Computed values

ZrNi2P2 in I4/mmm, ε_biax = +1% in the (100) plane by HSE12s (remark: without LO-TO splitting) → highest-frequency Γ mode without LO–TO splitting 475 cm-1